Computed values

Crystal, Case, Theory, Remark, Result
β-Si3N4(0001) with 6.0 NH2 and 6.0 NH per nm², "reaction N-Zr(C5H5)(NH2)(NMe2)* + NH3 → N-Zr(C5H5)(NH2)2* + HNMe2 (co-reactant's ligand exchange; following N-H* + ZrCp(NMe2)3 → N-Zr(C5H5)(NMe2)2* + HNMe2 and then N-Zr(C5H5)(NMe2)2* + NH3 → N-Zr(C5H5)(NH2)(NMe2)* + HNMe2; the grafted Zr is bonded to one NH of the surface), 1.50 nm² cell", HSE06-D3(BJ)//r2SCAN+rVV10 with a ωB97M-V cluster correction, not checked against measurements, adsorption energy E_ads of the reactant (negative = exothermic) -0.40 eV; reaction energy from separated reactants to separated products 0.28 eV; E(adsorbed products before desorption) − E(separated reactants) 0.09 eV; energy of desorption of the volatile reaction product 0.19 eV
"Ge(111), with one H on each top Ge atom", "etch step F2(g) → F (on a further Ge) + F (on the site's neighbour Ge and the site's own Ge), with the surface's Ge-Ge (the named bond) parted (the first reaction of F2 near the Ge-Ge back bond of (*Ge)2GeF2; once the site has reacted with 1 HF), 1.25 nm² cell", RPBE//r2SCAN+rVV10, not checked against measurements, adsorption energy E_ads before reaction (negative = exothermic) 0.04 eV; energy change on forming the product from the separated reactants -3.80 eV
clean InAs(110), "etch step COF2(g) → COF (on 1 As) + F (on 1 In) (COF2 breaking its C-F bond), surface unit cell of 1.57 nm²", r2SCAN+rVV10, not checked against measurements, E_ads before reaction (negative = bound) -0.50 eV; energy of the product relative to the separated reactants -1.00 eV
"hydroxylated monoclinic HfO2(-111), with 2.3 terminal OH and 2.3 bridging OH per nm²", "reaction O-H* + ZrBr4 → O-ZrBr3* + HBr (first ligand exchange), 1.31 nm² cell", r2SCAN+rVV10, not checked against measurements; includes a rearrangement of the surface; other bonds change too, adsorption energy E_ads of the reactant (negative = exothermic) -3.00 eV
hydroxylated beta-Ga2O3 (010) surface with 5.8 terminal and 5.8 bridging OH groups per square nanometre, "reaction O-H* + AlCl3 → O-AlCl2* + HCl (first ligand exchange), surface cell area 1.37 nm²", ωB97M-V//r2SCAN+rVV10, not checked against measurements, "E_ads before reaction (negative = bound) -2.47 eV; reaction energy from separated reactants to separated products -1.69 eV; reaction energy for the lowest-energy site found, between separated reactants and separated products -2.49 eV; energy of reaction from isolated reactants to adsorbed products, before any product desorbs -2.05 eV; desorption energy of the volatile product 0.35 eV"
clean MgO(100) surface, "etch step CF4(g) → CF3 (on 1 Mg and 1 O) + F (on 1 Mg), with the surface's Mg-O parted (CF4 breaking its C-F bond), 1.41 nm² supercell", RPBE//r2SCAN+rVV10, not checked against measurements, adsorption energy E_ads before reaction (negative = exothermic) 0.19 eV; energy change on forming the product from the separated reactants 0.09 eV
"H-saturated 4H-SiC(0001) surface, one H per top Si", "reaction Si-H* + AlMe3 → Si-AlMe2* + CH4 (ligand exchange on a hydrogen-ended surface), 0.98 nm² surface cell", RPBE//r2SCAN+rVV10, not checked against measurements; on the hexagonally stacked one of this polytype's two terraces, adsorption energy E_ads of the reactant (negative = exothermic) 0.23 eV; reaction energy from separated reactants to separated products 0.11 eV; E(adsorbed products before desorption) − E(separated reactants) 0.21 eV; energy of desorption of the volatile reaction product -0.11 eV
InP(110) surface without adsorbates, "reaction Zn(CH3)2(g) → ZnCH3* + CH3* (dissociative adsorption; ZnCH3 goes to the P atom and CH3 to the In atom) at two top atoms that face each other across a trough (bare In and bare P), surface cell area 1.47 nm²", r2SCAN+rVV10, not checked against measurements, E_ads before reaction (negative = bound) -0.99 eV; E(product) − E(separated reactants) -0.91 eV